DFT results

formula	symmetry	system	method	result
SrLaCuIn	F-43m	-	PBEsol	frequency of the lowest Γ-point optical mode (negative values denote imaginary frequencies) 50.95 1/cm
Cd2Mg4Se5Te	P1, #1	+1% [001] uniaxial strain	PBEsol	frequency of the lowest Γ-point optical mode (negative values denote imaginary frequencies) 39.41 1/cm; direction-averaged optical dielectric constant 5.706; directionally averaged long-wavelength refractive index 2.389
Co4Si (cobalt silicide)	I4/m, #87	-0.5% [001] uniaxial strain	PBEsol	frequency of the lowest Γ-point optical mode (negative values denote imaginary frequencies) 192.5 1/cm
Mg-Y-Ru compound Mg2YRu2	I4/mmm, #139	-	PBEsol	frequency of the lowest Γ-point optical mode (negative values denote imaginary frequencies) 76.88 1/cm
CdB2PbO6	R-3	+2.4% biaxial strain in the (10-10) plane	r2SCAN	frequency of the lowest Γ-point optical mode (negative values denote imaginary frequencies) 109.2 1/cm; direction-averaged optical dielectric constant 4.156; directionally averaged long-wavelength refractive index 2.039
Ta-Co-Ir-Al compound TaCoIrAl	Pmmm, #47	-	PBEsol	frequency of the lowest Γ-point optical mode (negative values denote imaginary frequencies) 47.56 1/cm
As4SiSnZn2	I-42m, #121	biaxially strained by +1.6% in the (001) plane, cell otherwise fixed	PBEsol	frequency of the lowest Γ-point optical mode (negative values denote imaginary frequencies) 66.77 1/cm
Cs2VMnF6 (cesium vanadium manganese fluoride)	Fm-3m, #225	-	PBEsol	frequency of the lowest Γ-point optical mode (negative values denote imaginary frequencies) 82.54 1/cm
iridium(IV) sulfide	P42/mnm, #136	-	r2SCAN	frequency of the lowest Γ-point optical mode (negative values denote imaginary frequencies) -87.18 1/cm
Y2InCu3	P4mm	-	PET-OMat-S (machine-learned potential)	frequency of the lowest Γ-point optical mode (negative values denote imaginary frequencies) 68.20 1/cm
nitrogen	P63/mmc, #194	+1.5% [11-20] uniaxial strain	r²SCAN+D3(BJ)	frequency of the lowest Γ-point optical mode (negative values denote imaginary frequencies) -55.64 1/cm
MgZnS2 (magnesium zinc sulfide)	I-42d, #122	pressure: 2 GPa	r2SCAN	frequency of the lowest Γ-point optical mode (negative values denote imaginary frequencies) 100.2 1/cm; direction-averaged optical dielectric constant 4.517; directionally averaged long-wavelength refractive index 2.125; optical birefringence (extraordinary minus ordinary) 0.015
Ba-Rh-Sn compound BaRh2Sn	R-3m, #166	+1.5% axial strain along [0001] at fixed cross-section	PET-OMAD-S (machine-learned potential)	frequency of the lowest Γ-point optical mode (negative values denote imaginary frequencies) 61.98 1/cm
Cu-Ag-Au compound Cu2AgAu	P2/m, #10	lattice fixed to that of Pd2AgAu	EAM (force field)	frequency of the lowest Γ-point optical mode (negative values denote imaginary frequencies) 49.62 1/cm
Mo2S5Se3Ti2	P3m1, #156	+1.12% [11-20]/[1-100] shear strain	r²SCAN+D3(BJ)	frequency of the lowest Γ-point optical mode (negative values denote imaginary frequencies) 16.73 1/cm
CsOsF6	R-3m	-	r2SCAN	frequency of the lowest Γ-point optical mode (negative values denote imaginary frequencies) -37.88 1/cm
CdHg4Se4Te	I-4m2, #119	-	MACE-MPA-0 (machine-learned potential)	frequency of the lowest Γ-point optical mode (negative values denote imaginary frequencies) 20.57 1/cm
CN3Zr4	P-3m1, #164	-	PBEsol	frequency of the lowest Γ-point optical mode (negative values denote imaginary frequencies) 115.0 1/cm; phonon contribution to the basal-plane electrical resistivity at 300 K 29.71 uOhm cm; phonon-limited resistivity along the c axis at 300 K 11.12 uOhm cm; electron-phonon coupling strength λ 0.391; mean free path of electrons at 300 K 8.211 nm
As2BiH3Sr3Zn3	R3, #146	pressure: 5 GPa	PET-OMat-S (machine-learned potential)	frequency of the lowest Γ-point optical mode (negative values denote imaginary frequencies) 70.61 1/cm
ZrTiNi2Ge4 (zirconium titanium nickel germanide)	P4mm, #99	-	r2SCAN	frequency of the lowest Γ-point optical mode (negative values denote imaginary frequencies) 96.01 1/cm
ZnPdP (zinc palladium phosphide)	F-43m, #216	-	PBEsol	frequency of the lowest Γ-point optical mode (negative values denote imaginary frequencies) 122.7 1/cm
Mo2S5SeV	P3m1, #156	-	rVV10	frequency of the lowest Γ-point optical mode (negative values denote imaginary frequencies) 24.64 1/cm
Ni-Cu-Pb compound NiCuPb2	P-3m1, #164	lattice fixed to that of NiCuSb2	PBEsol	frequency of the lowest Γ-point optical mode (negative values denote imaginary frequencies) 105.3 1/cm
Ta-Fe-Co compound Ta4FeCo	I422, #97	-	PET-OMat-S (machine-learned potential)	frequency of the lowest Γ-point optical mode (negative values denote imaginary frequencies) 87.72 1/cm